First-principles data

| Formula | Method | Remark | Result |
|---|---|---|---|
| Pm-3m Ca3PN(110) on F-43m CdTe(110) | r2SCAN+rVV10 with HSE06 band edges | - | valence offset (film less substrate) 1.29 eV; conduction offset (film less substrate) 1.62 eV |
| cubic GaSb(111)B with a fcc Au(111) overlayer, lattice match 2 | r2SCAN+rVV10 | this method failed a lab check: work of separation | work of separation 1.40 J/m² |
| P42/mnm MgF2(101) on Fdd2 PtF4(010) | r2SCAN+rVV10 with HSE06 band edges | - | valence offset (film less substrate) -2.52 eV; conduction offset (film less substrate) 3.81 eV |
| cubic GaP(110) with a cubic TiN(100) overlayer | r2SCAN+rVV10 | this method failed a lab check: work of separation | work of separation 0.897 J/m² |